## IrLa2MgO6, (010) thin film, ~8 Å thick, outermost O replaced by Se
r²SCAN results
work function: 4.90 eV

## CrRh2 [I4/mmm], (001) surface, 11.0 Å film
MS-PBEl results
work function: 4.47 eV

## Nb4W2Mo3 [P-3m1], (11-20) surface, 9.0 Å film
PBEsol results
work function: 4.57 eV

## YNi2CuGa4 [R-3m], (11-20) surface, 4.1 Å film
HSEsol results
work function: 4.47 eV

## IrPt3 [P4/nmm], (100) surface, 5.5 Å film
HSE06 results
work function: 5.67 eV

## cubic AlPtCoMn [F-43m, no. 216], (110) slab, 8.4-Å-thick slab
GAM results
work function: 4.54 eV

## Pd2CuAl3 [P-3m1], (11-20) surface, 8.5 Å film
r²SCAN results
work function: 4.76 eV

## Sc4C2SbTe [P-6m2], (11-20) surface, 8.6 Å film
TM results
work function: 3.85 eV